First-principles data

## lanthanum titanium iridium silicide La2TiIr3Si4 (P-4m2), neutral point defect V_Ir (5-fold site), 30-atom cell, from the pure elements
r2SCAN results
formation energy: 2.34 eV